bare (100) face of TiN, surface Ti atom (bonded to 5 N, and to N of the adsorbate; level with the adsorbate-free surface's top heavy atom; one of 3 alike) beside the adsorbed product of the step ZrCp(NMe2)3 → Zr(C5H5)(NMe2)2* + NMe2*, at a coverage of 0.86/nm² / r2SCAN on r2SCAN+rVV10 geometries (remark: the program warned about the relaxation's electronic state; the product may have lower forms) / ground-state q_Bader(Ti): 1.83 e / final-state partial charge on Ti from Bader analysis, including the charge of the core hole: 1.45 e / CLS_max − CLS_min for Ti 2p3/2 over like atoms (initial state): 0.44 eV